- Mn1 Pt1 Sb1(110) surface [F-43m, No. 216], 11.0 Å slab: PBE average distance from each atom to its closest neighbor 2.643 Å, slab thickness between the outermost nuclei 9.220 Å, shortest interatomic distance 2.536 Å
- K4 P2 Zn1(11-20) surface [R-3m, No. 166], 13.9 Å slab: PBEsol average distance from each atom to its closest neighbor 2.760 Å, slab thickness between the outermost nuclei 11.21 Å, shortest interatomic distance 2.193 Å
- ScVAlAs [Pmn21], (100) surface, 3.7 Å film: PBEsol average distance from each atom to its closest neighbor 2.537 Å, slab thickness between the outermost nuclei 2.994 Å, shortest interatomic distance 2.496 Å
- Al1 Ga1 N3 Sc1(110) surface [I4mm, No. 107], 4.3 Å slab: PBEsol average distance from each atom to its closest neighbor 2.031 Å, slab thickness between the outermost nuclei 2.261 Å, shortest interatomic distance 1.984 Å
- Pt1 Si1 V1(110) surface [F-43m, No. 216], 8.2 Å slab: PBEsol average distance from each atom to its closest neighbor 2.440 Å, slab thickness between the outermost nuclei 6.201 Å, shortest interatomic distance 2.363 Å
- bcc niobium(110) surface, 7.0 Å slab: PBE average distance from each atom to its closest neighbor 2.813 Å, slab thickness between the outermost nuclei 4.551 Å, shortest interatomic distance 2.813 Å
- HfTiGeSi3 [C2], (100) surface, 8.6 Å film: PBEsol average distance from each atom to its closest neighbor 2.535 Å, slab thickness between the outermost nuclei 6.715 Å, shortest interatomic distance 2.433 Å
- In1 N3 Sc2(10-10) surface [P-3m1, No. 164], 8.4 Å slab: PBEsol average distance from each atom to its closest neighbor 2.079 Å, slab thickness between the outermost nuclei 7.241 Å, shortest interatomic distance 1.987 Å
- α-quartz silica(0001) surface [P3_221, No. 154], 9.1 Å slab: r2SCAN average distance from each atom to its closest neighbor 1.584 Å, slab thickness between the outermost nuclei 8.208 Å, shortest interatomic distance 1.513 Å
- As1 Fe1 Sn1(100) surface [Pmn2_1, No. 31], 4.5 Å slab: PBEsol (remark: doubtful) average distance from each atom to its closest neighbor 2.261 Å, slab thickness between the outermost nuclei 3.012 Å, shortest interatomic distance 1.992 Å
- Hf1 Si6 Ta2(001) surface [C222, No. 21], 19.9 Å slab: PBEsol average distance from each atom to its closest neighbor 2.585 Å, slab thickness between the outermost nuclei 17.86 Å, shortest interatomic distance 2.548 Å
- Cu5 Mg3(010) surface [Amm2, No. 38], 12.0 Å slab: PBEsol average distance from each atom to its closest neighbor 2.534 Å, slab thickness between the outermost nuclei 10.98 Å, shortest interatomic distance 2.438 Å
- BiSb3Se2Te4 [Pm], sheet, 2 layers: PBE+D3(BJ) average distance from each atom to its closest neighbor 2.937 Å, height difference Δz between the highest and lowest atoms 17.17 Å, average layer-to-layer distance 9.846 Å
- Ag1 Ga1 Se1 Te1(11-20) surface [P3m1, No. 156], 9.6 Å slab: PBEsol average distance from each atom to its closest neighbor 2.520 Å, slab thickness between the outermost nuclei 9.988 Å, shortest interatomic distance 2.389 Å
- copper (Cu) [Fm-3m, No. 225], (110) slab, 5.0 Å slab: PBEsol average distance from each atom to its closest neighbor 2.458 Å, slab thickness between the outermost nuclei 3.605 Å, shortest interatomic distance 2.458 Å
- As4 Na4 Pd1 Pt1(100) surface [C2/m, No. 12], 13.6 Å slab: PBE average distance from each atom to its closest neighbor 2.724 Å, slab thickness between the outermost nuclei 11.91 Å, shortest interatomic distance 2.488 Å
- ordered TiSTe0.25Se0.75 [P3m1, No. 156], nanosheet, number of layers: 1: PBE+D3(BJ) average distance from each atom to its closest neighbor 2.466 Å, height difference Δz between the highest and lowest atoms 3.284 Å, unit cell dimension a 6.887 Å
- ordered SnS1.5Se0.5 [Cm, No. 8], nanosheet, 4 ML: r2SCAN+D3(BJ) average distance from each atom to its closest neighbor 2.592 Å, height difference Δz between the highest and lowest atoms 21.23 Å, average layer-to-layer distance 6.051 Å
- delafossite copper indium oxide(11-20) surface [R-3m, No. 166], 10.1 Å slab: PBE average distance from each atom to its closest neighbor 1.925 Å, slab thickness between the outermost nuclei 8.424 Å, shortest interatomic distance 1.832 Å
- Mo1 W2(001) surface [Fmmm, No. 69], 13.4 Å slab: PBEsol average distance from each atom to its closest neighbor 2.674 Å, slab thickness between the outermost nuclei 10.96 Å, shortest interatomic distance 2.650 Å
- tantalum carbide (TaC) [P6_3/mmc, No. 194], (11-20) slab, 5.6 Å slab: PBE average distance from each atom to its closest neighbor 2.086 Å, slab thickness between the outermost nuclei 3.776 Å, shortest interatomic distance 2.082 Å
- pyrite-type magnesium fluoride(001) surface, 5.0 Å slab: PBE average distance from each atom to its closest neighbor 1.941 Å, slab thickness between the outermost nuclei 3.915 Å, shortest interatomic distance 1.897 Å
- In3 N1 P1 Sb1(11-20) surface [P3m1, No. 156], 4.0 Å slab: PBEsol average distance from each atom to its closest neighbor 2.330 Å, slab thickness between the outermost nuclei 3.447 Å, shortest interatomic distance 2.072 Å
- CaF2-type cobalt disilicide(110) surface, 7.6 Å slab: PBE average distance from each atom to its closest neighbor 2.311 Å, slab thickness between the outermost nuclei 5.758 Å, shortest interatomic distance 2.308 Å
- Pb5S4Se [C2/m], (010) surface, 4.3 Å film: PBE average distance from each atom to its closest neighbor 2.738 Å, slab thickness between the outermost nuclei 2.127 Å, shortest interatomic distance 2.719 Å
- ordered Ga0.6Al0.4P0.2Sb0.8(100) surface [Imm2, No. 44], 4.2 Å slab: PBEsol average distance from each atom to its closest neighbor 2.528 Å, slab thickness between the outermost nuclei 3.398 Å, shortest interatomic distance 2.292 Å
- hcp Y [P63/mmc], (11-20) surface, 3.6 Å film: PBEsol average distance from each atom to its closest neighbor 3.372 Å, slab thickness between the outermost nuclei 1.850 Å, shortest interatomic distance 3.372 Å
- Pt [Fm-3m], (001) surface, 13.7 Å film: PBEsol average distance from each atom to its closest neighbor 2.747 Å, slab thickness between the outermost nuclei 11.63 Å, shortest interatomic distance 2.731 Å
- Pt2Mo-type VNi2 [Immm], (100) surface, 6.2 Å film: r2SCAN average distance from each atom to its closest neighbor 2.392 Å, slab thickness between the outermost nuclei 4.821 Å, shortest interatomic distance 2.354 Å
- Cl3 Li2 N3 Na1 Sc3(010) surface [Cm, No. 8], 10.0 Å slab: PBEsol average distance from each atom to its closest neighbor 2.169 Å, slab thickness between the outermost nuclei 9.236 Å, shortest interatomic distance 1.926 Å
- SrSnS2 [P21/c], (010) surface, 5.8 Å film: r2SCAN average distance from each atom to its closest neighbor 2.662 Å, slab thickness between the outermost nuclei 2.938 Å, shortest interatomic distance 2.568 Å
- ZrGa2-type TiAl2(010) surface, 12.1 Å slab: PBEsol average distance from each atom to its closest neighbor 2.710 Å, slab thickness between the outermost nuclei 10.27 Å, shortest interatomic distance 2.665 Å